Simulation summary

At the r2SCAN+rVV10 level, Cu5AlO3S in P-1 shows a ΔH_f of -1.10 eV atom⁻¹.
At the DFT (r2SCAN) level, Co7Pt in Fmm2 shows a ΔH_f of -0.01 eV atom⁻¹.
According to DFT (r2SCAN), LiY in P-3 has a ΔH_f of 0.01 eV atom⁻¹.
According to r2SCAN+U, Ca2VWO6 in P2_1/c has a ΔH_f of -2.85 eV atom⁻¹.
According to r2SCAN+rVV10, YNiTiS5 in P4/nmm has a ΔH_f of -1.14 eV atom⁻¹.
According to r2SCAN+U, CuCoO2 in C2/m has a ΔH_f of -1.01 eV atom⁻¹.
According to r2SCANh, K2HgSn in P6_3/mmc has a ΔH_f of -0.29 eV atom⁻¹.
At the DFT (r2SCAN) level, Mn2IrPt in Cmmm shows a ΔH_f of -0.58 eV atom⁻¹.
At the DFT (r2SCAN) level, NaMoRe2O6 in P-1 (no spin) shows a ΔH_f of -1.77 eV atom⁻¹.
According to DFT (r2SCAN), Ba2LuO5 in P2 has a ΔH_f of -2.66 eV atom⁻¹.
According to DFT (r2SCAN), Cu2TiO4 in C2/c has a ΔH_f of -1.67 eV atom⁻¹.
At the r2SCAN+rVV10 level, TiTe5 in Cmcm (spin polarization neglected) shows a ΔH_f of -0.41 eV atom⁻¹.
At the DFT (r2SCAN) level, Al2WO6 in P2_1/c (spin polarization neglected) shows a ΔH_f of -2.81 eV atom⁻¹.
According to r2SCAN+rVV10, trigonal silver fulminate (AgCNO) has a ΔH_f of 0.37 eV atom⁻¹.
At the DFT (r2SCAN) level, ZnGeC in P1 (spin polarization neglected) shows a ΔH_f of 0.08 eV atom⁻¹.
According to DFT (r2SCAN), IrSiO4 in C2 has a ΔH_f of -1.91 eV atom⁻¹.
According to DFT (r2SCAN), MnP-type CoP has a ΔH_f of -0.51 eV atom⁻¹. Experiment gives it a formation enthalpy of -125.5 kJ/mol (rhomb, 298 K).
According to r2SCAN+rVV10, GaGe in C2/m (spin polarization neglected) has a ΔH_f of 0.07 eV atom⁻¹.
According to DFT (r2SCAN), Ni3Cu3Te in C2/m has a ΔH_f of -0.03 eV atom⁻¹.
At the DFT (r2SCAN) level, Ti4Fe3RuRh3Sn4 in P-43m shows a ΔH_f of -0.49 eV atom⁻¹.
According to r2SCAN+rVV10, GeV3OS4 in Amm2 has a ΔH_f of -1.11 eV atom⁻¹.
At the DFT (r2SCAN) level, SmAgUO5 in Cc shows a ΔH_f of -2.86 eV atom⁻¹.
According to DFT (r2SCAN), Au2Hf2O5 in C2 has a ΔH_f of -2.45 eV atom⁻¹.
According to DFT (r2SCAN), SrTiInSi2 in Pnma has a ΔH_f of -0.34 eV atom⁻¹.